First-principles data

H-covered Si(001)-2×1 with rebonded SB steps, reaction BH3(g) + H* → BH2* + H2(g) (exchange with a surface group; the two bonds swap partners) at a surface Si atom that is rebonded to a step, 4.73 nm² cell by r2SCAN+rVV10 (remark: the saddle covers only a later part of the step) -> R(B-Si) in the transition-state geometry, new bond 1.97 angstrom, TS distance between the two H atoms that become bonded 0.75 angstrom, TS bond length of the B–H bond that is cleaved 2.17 angstrom, TS bond length of the Si–H bond that is cleaved 2.95 angstrom, minimum possible magnitude of the imaginary frequency at the saddle point 245 cm⁻¹